First-principles data

FeSi-type CoGe
functional: PBE
net spin moment: 0.0 Bohr magnetons per atom

V<sub>4</sub>Ir<sub>7</sub>Ge<sub>6</sub> [Im-3m]
functional: PBE
net spin moment: 0.5 Bohr magnetons per atom

B2 GdRh, external pressure of 4 GPa
functional: LDA
net spin moment: 3.5 Bohr magnetons per atom
experiment: GdRh (phase not stated) at ambient pressure: saturation moment per atom = 3.3 μB (4.2 K)

Rh2Ni [P-3m1]
functional: WC
net spin moment: 0.2 Bohr magnetons per atom

CoNiCu<sub>2</sub> [P3m1], under biaxial strain of -2.4% in the (0001) plane
functional: r2SCAN
net spin moment: 0.6 Bohr magnetons per atom

cubic double perovskite WMnSr$_{2}$O$_{6}$
functional: r2SCAN
net spin moment: 0.5 Bohr magnetons per atom

YMnS3 [Pm-3m]
functional: PBE
net spin moment: 0.7 Bohr magnetons per atom

AgMnO<sub>2</sub> [P6<sub>3</sub>/mmc], lattice parameters set to AgNiO<sub>2</sub> values
functional: PBEsol
net spin moment: 0.5 Bohr magnetons per atom